- Se_Si at the a-Ti0.50Si0.50/Si contact (plane 5, site 1, 4 Si neighbours, sample 23): a tunnelling model on r2SCAN (VASP, relaxed) log₁₀(ρc in Ω·cm²) -9.50
- insertion reaction of Al(SiH3) with the H3Si–NH2 σ bond: OrbMol (a learned potential, on PBE0 structures) binding energy of the pre-reaction complex 41.35 kJ mol⁻¹, ΔE‡_ins 35.33 kJ mol⁻¹, reaction energy E_rxn -162.45 kJ mol⁻¹